Q: What does WC give for the (100) La2FeAlO6 surface (I4/m) (8.1 Å thick layer) (remark: not the ground state)?
A: The electron affinity (EA) is 4.44 eV.